{"compound": "Fe₉Co₂Pd", "space_group": "P4/mmm", "method": "DFT (r2SCAN)", "polycrystalline transverse sound velocity [km/s]": 3.300, "Debye temperature (elastic) [K]": 479.1}
{"compound": "CdIn₂SnAs₃P", "space_group": "P1", "method": "PET-OMAD-S (machine-learned potential)", "polycrystalline transverse sound velocity [km/s]": 2.180, "Debye temperature (elastic) [K]": 240.4}
{"compound": "Rb₂PbHfSe₄", "space_group": "P-1", "system": "P-1-type ordering", "method": "PET-MAD-S 1.6 (machine-learned potential)", "polycrystalline transverse sound velocity [km/s]": 1.894, "Debye temperature (elastic) [K]": 201.1}
{"compound": "MgCd₂Zn₃Te₆", "space_group": "Pmm2", "method": "DFT-PBEsol", "polycrystalline transverse sound velocity [km/s]": 1.786, "Debye temperature (elastic) [K]": 190.1}
{"compound": "NbPt₂", "space_group": "Immm", "method": "vdW-DF2", "polycrystalline transverse sound velocity [km/s]": 2.254, "Debye temperature (elastic) [K]": 289.4}
{"compound": "TaNb₂TiCo₈", "space_group": "P3m1", "method": "DFT (r2SCAN)", "remark": "doubtful", "polycrystalline transverse sound velocity [km/s]": 2.579, "Debye temperature (elastic) [K]": 369.1}
{"compound": "RuNi₆Cu", "space_group": "P4/mmm", "method": "DFT (r2SCAN)", "polycrystalline transverse sound velocity [km/s]": 3.088, "Debye temperature (elastic) [K]": 460.2}
{"compound": "Al₂STe₂", "space_group": "Imm2", "method": "DFT-PBEsol", "polycrystalline transverse sound velocity [km/s]": 2.054, "Debye temperature (elastic) [K]": 221.6}